formula & space group & system & functional & surface formation energy [J/m^2] \\
\hline
ThMo$_6$Se$_8$ & R$\bar{3}$ & (11$\bar{2}$0) face & r²SCAN & 0.6 \\